According to rev-vdW-DF2, the reaction Ir(EtCp)(cod)* → Ir(cyclo[CCH2CH2CHCHCH2CH2CH])(EtCp)* + H* on Ir(211) precovered with 7.7 O per nm² (1.82 nm² cell, cod: 1,5-cyclooctadiene) (remark: this method missed its lab check on clean surfaces' barriers; the barrier may be too high, as the path starts above the reactants' lowest state; any barrier to entering the layer is left out) has an energy of the transition state relative to the gas-phase reactant of -0.24 eV.
According to RPBE//rev-vdW-DF2, the reaction N2H4* → 2 NH2* on Rh(211) precovered with 1.7 hfac per nm² (1.78 nm² cell, hfac: hexafluoroacetylacetonate) (remark: the layer has a lower arrangement that the search missed; the search may have missed a lower arrangement of the layer; any barrier to entering the layer is left out) has an energy of the transition state relative to the gas-phase reactant of -0.97 eV.
According to optB88-vdW//rev-vdW-DF2, the elementary step CH$_{3}$CH$_{2}$I* → CH$_{2}$CH$_{2}$I* + H* on EtCp-covered Mo(110) (2.3 EtCp nm⁻²) (1.75 nm² cell) (remark: the same calculation in rev-vdW-DF2 missed its lab check on clean surfaces' barriers; the path may rise further; any barrier to entering the layer is left out; only an estimate, as no saddle converged; a reactant or product has no intact minimum; further bonds break past the saddle) has an energy of the transition state relative to the gas-phase reactant of -0.53 eV.